crystal	symmetry	system	theory	remark	result
baddeleyite-type NbNO	P2_1/c, No. 14	(001) plane strained biaxially by +3%, remaining dimensions unchanged	PBE	doubtful	mean electron effective mass 0.79 m_e
trigonal SrZn2As2	P-3m1, No. 164	-	HSE06@PBE	-	calculated smallest direct gap 1.008 eV
orthorhombic La2Co3Cu3	Pmmm, No. 47	(001) biaxial strain, ε = +2.4%	LDA	doubtful	density of states within about 0.2 eV of the Fermi level 0.685 states/eV per atom; mean in-plane stress, positive in tension 3.083 GPa
tetragonal GeSi2	I-4m2, No. 119	(001) plane strained biaxially by +1%, remaining dimensions unchanged	LDA	without LO-TO splitting	highest zone-center phonon frequency 470 cm-1
monoclinic Ti3SiO8	C2/m, No. 12	-	PBE	doubtful	mean electron effective mass 0.92 m_e
cubic PbSnO3	Pm-3m, No. 221	with the lattice vectors of PbTiO3	PBEsol	-	shear modulus (Hill average) 116.8 GPa; Young's modulus (Hill average) 305.5 GPa; elastic constant C11 475.1 GPa; elastic constant C12 160.6 GPa; elastic constant C44 95.52 GPa
tetragonal AlGe2TaO6	P4/mmm, No. 123	-	PBEsol	-	lattice constant a 3.861 Å; lattice constant c 7.661 Å; density 6.530 g/cm³; mean distance to the nearest neighbour 2.011 Å; shortest distance from O to its first shell of neighbours 1.845 Å; longest distance from O to its first shell of neighbours 1.985 Å
AgTaN2	R-3m	-	PBEsol	-	mean electron effective mass 0.63 m_e